DFT results

Within BEEF-vdW, on RPBE's structures, cubic SnPt<sub>6</sub>Zr (111) in Fm-3m (slab: large) is found to have an energy of adsorption E<sub>ad</sub> of oxygen at the BEEF-vdW level of -0.26 eV. Within BEEF-vdW, on RPBE's structures, cubic manganese metal (110) in I-43m (remark: relaxed again to an a axis 7% shorter than its try's) is found to have an energy of adsorption E<sub>ad</sub> of oxygen at the BEEF-vdW level of -1.80 eV. monoclinic Sn<sub>3</sub>Pt<sub>7</sub> (100) in C2/m was studied in BEEF-vdW, on RPBE's structures, where its energy of adsorption E<sub>ad</sub> of oxygen at the BEEF-vdW level equals 1.61 eV, its CO adsorption energy (BEEF-vdW) equals -1.16 eV and its ΔE_O* − ΔE_CO* (BEEF-vdW) equals 2.77 eV.